First-principles data

| Compound | System | Functional | Remark | Length of the shortest copper–copper bond [Å] | Maximum Cu–Cu bond length [Å] | Substrate–adsorbate bond distance d(Cu–N) [Å] |
|---|---|---|---|---|---|---|
| adsorbate-free Cu (111) facet | surface Cu atom (bonded to 9 Cu, and to N of the adsorbate; 0.1 Å above the adsorbate-free surface's top heavy atom; one of 3 alike) beside reacted FNO (split into F (on Cu) and NO (on Cu)), surface concentration Γ = 1.14 nm⁻² | r2SCAN+rVV10 | other products may be lower | 2.48 | 2.63 | 1.96 |